MgPtH6 [R-3]
functional: r²SCAN
ρ: 5.41 g/cm³
signed distance to the hull of all other phases (positive above): 62 meV atom⁻¹
E_coh: 2.84 eV/atom